First-principles data

Formula	System	Method	Remark	min. nonbonded d(F···Zn), F in adsorbate, Zn in surface [angstrom]	Largest Δr(C–F) upon adsorption [angstrom]
octafluorocyclobutane adsorbed on fluorinated wurtzite ZnO(10-10), with 11.9 F per nm²	undissociated, 0.75 molecules/nm²	r2SCAN+rVV10	the surface is metastable, as it has a lower form	2.79	0.012